According to PBEsol, Al1 Ga1 Hg1 Sc1 [Pmmm] has a ΔH$_f$ of -0.45 eV atom⁻¹.